First-principles data

The Se vacancy in monoclinic Ag2CdGeTe3Se (Cm, monoclinic) (at the defect's most favorable μ limit) was studied in r2SCAN+rVV10 with HSE06 band edges (remark: further charges may be stable), where its formation energy with the Fermi level at midgap equals 1.65 eV.
Within r2SCAN with HSE06 band edges, interstitial O in H-type La2Si2O7 (P-1) (in the growth that favours it most) is found to have a formation energy with the Fermi level at midgap of 0.34 eV.
Within r2SCAN with HSE06 band edges, a F-for-Se substitution in monoclinic Cu2HgSnSe3S (Cm, monoclinic) (2a site (0.61, 0, 0.2), most favorable growth conditions for the defect) (remark: further charges may be stable) is found to have a formation energy with the Fermi level at midgap of 0.90 eV.
Within r2SCAN with HSE06 band edges, interstitial O in triclinic Zr2ON2 (P1, triclinic) (at the defect's most favorable μ limit) (remark: further charges may be stable) is found to have a formation energy with the Fermi level at midgap of 2.35 eV.
As on Te's site in CuGa3As2Te2 (P-4m2) (in the growth that favours it most) was studied in r2SCAN+rVV10 with HSE06 band edges, where its formation energy with the Fermi level at midgap equals 0.19 eV.
Within r2SCAN+rVV10 with HSE06 band edges, the Se vacancy in tetragonal cadmium zinc selenide (CdZn3Se4) (P-4m2, tetragonal) (at (0, 0.5, 0.14), Wyckoff 2g, synthesis conditions most conducive to this defect) (remark: further charges may be stable) is found to have a formation energy with the Fermi level at midgap of 1.42 eV.
Within r2SCAN+rVV10 with HSE06 band edges, a F-for-S substitution in orthorhombic SiSeS (Cmmm, orthorhombic) (at the defect's most favorable μ limit) is found to have a formation energy with the Fermi level at midgap of 1.52 eV.
Within r2SCAN+rVV10 with HSE06 band edges, an O-for-Se substitution in rhombohedral BiSiSe3 (R-3, rhombohedral) (at the defect's most favorable μ limit) (remark: further charges may be stable) is found to have a formation energy with the Fermi level at midgap of 2.00 eV.